When Ge4SSeTe2 in P1 is calculated with DFT (r2SCAN) (remark: doubtful: it includes the strain energy of another functional's geometry), the ΔE$_f$ is -0.09 eV/atom.
We ran PBE+D3(BJ) on gadolinium oxybromide (GdOBr) in P4/nmm, no. 129 (-2% biaxial strain in the (001) plane) and found that its highest spin magnetic moment among all atomic sites is 6.769 μ_B, its E(ε) − E(0) is 6.785 meV/atom and its mean biaxial stress (tension positive) is -2.813 GPa.
When Cu3Au-type ScIr$_3$ is calculated with optB86b-vdW, the density of states within about 0.2 eV of the Fermi energy is 1.032 states/eV per atom, the G$_{VRH}$ is 123.5 GPa, the Young's modulus E in the Hill approximation is 320.0 GPa, the stiffness matrix element C11 is 354.6 GPa, the stiffness matrix element C12 is 213.5 GPa and the stiffness matrix element C44 is 179.7 GPa.
We ran WC on MoRuSiGe in Pmm2 and found that its density of states within about 0.4 eV of the Fermi energy is 0.687 states/eV per atom.
When Eu$_2$InSi$_2$ in P4/mbm, no. 127 is calculated with PBE+U, the ΔE$_f$ is -0.42 eV/atom.
When SrBaRhO$_4$ in I4mm, no. 107 is calculated with DFT-PBEsol, the volume is 14.3 Å^3/atom.
We ran DFT-PBE on MgHg$_2$ZnO$_4$ in Pmmm, no. 47 and found that its ΔE$_f$ is -0.87 eV/atom.
When cubic perovskite SrIrO$_3$ is calculated with DFT-PBEsol, the ΔE$_f$ is -1.58 eV/atom.
When beta-sodium disulfide (at 6 GPa) is calculated with DFT (r2SCAN), the computed lowest direct band-gap energy E$_{dir}$ is 1.674 eV.
When CuBiS$_2$ in Amm2, no. 38 is calculated with revPBE+D3(BJ), the computed band-gap energy is 0.00 eV. Experimentally, CuBiS2 (Pnma) has a band gap of 1.65 eV (approximate value).
When Ir$_3$Ga in Pm-3m, no. 221 is calculated with MACE-MPA-0 (machine-learned potential) (remark: without LO-TO splitting), the maximum zone-center phonon frequency (no LO-TO splitting) is 168 cm⁻¹.
When LaScBiAlO6 in R3 is calculated with PBE0, the computed band-gap energy is 4.25 eV.
We ran BLYP on TiCrAlC in P3m1, no. 156 and found that its computed band-gap energy is 0.00 eV.
When In3GaSe4 in P3m1 is calculated with PET-OMAD-S+D3(BJ) (machine-learned potential), the G$_{VRH}$ is 14.98 GPa, the Young's modulus E in the Hill approximation is 39.47 GPa, the stiffness matrix element C11 is 71.99 GPa, the stiffness matrix element C12 is 28.39 GPa, the stiffness matrix element C13 is 17.72 GPa and the stiffness matrix element C33 is 57.22 GPa.
We ran DFT-PBEsol on Ga$_2$NP in Cm, no. 8 (+1% uniaxial strain along [100]) and found that its density of states within about 0.4 eV of the Fermi energy is 0.023 states/eV per atom, its E(ε) − E(0) is 0.797 meV/atom and its axial stress under uniaxial loading (tensile positive) is 1.717 GPa.
When 3C-SiC in F-43m is calculated with HSE06@PBE, the computed band-gap energy is 2.26 eV. Experiment gives it a band gap of 2.2 eV (β (cubic, diamond-type)).